First-principles data

- rhombohedral CaLa₂CoO₆ in R3̄, rhombohedral: r2SCAN+rVV10 formation energy from the elements -2.92 eV/atom
- tetragonal RbGa₃ in I4̄m2, tetragonal: DFT (r2SCAN) formation energy from the elements -0.23 eV/atom
- cubic Rb₂LiAlF₆ in Fm3̄m, cubic: DFT (r2SCAN) formation energy from the elements -3.45 eV/atom
- monoclinic Y₂GaSn in P2₁/m, monoclinic: DFT (r2SCAN) formation energy from the elements -0.83 eV/atom